- B₃NP₂ (Cmc2₁): DFT-PBEsol electron effective mass 0.36 m_e
- O₃PdSe (P2₁/m): optB88-vdW electron effective mass 2.08 m_e
- Ga₆In₆S₆Se₅Te (P31m): PBE+D3(BJ) electron effective mass 0.12 m_e
- AlCl3 (Pm-3m): DFT-PBEsol electron effective mass 0.21 m_e
- Ge₂N₈Si₃Zr (Pm): DFT-r2SCAN electron effective mass 0.55 m_e
- WMoS2Se2 (Cm), sheet, 2 layers: vdW-DF (remark: doubtful) electron effective mass 0.84 m_e
- O₁₀TiV₂W (Pmn2₁): DFT-r2SCAN (remark: doubtful) electron effective mass 1.72 m_e
- ordered W₀.₅Mo₀.₅Te₂ (C2/m): DFT (LDA) (remark: doubtful) electron effective mass 0.47 m_e
- Hf3TiO8 (Immm): DFT-PBEsol (remark: doubtful) electron effective mass 1.45 m_e
- CdZn3S2O2 (Amm2): PBE+U electron effective mass 0.19 m_e
- Cs₆F₂STe (Fm3̄m): RPBE electron effective mass 0.28 m_e
- SnMgO2 (Aem2), sheet, 2 layers: rev-vdW-DF2 electron effective mass 0.56 m_e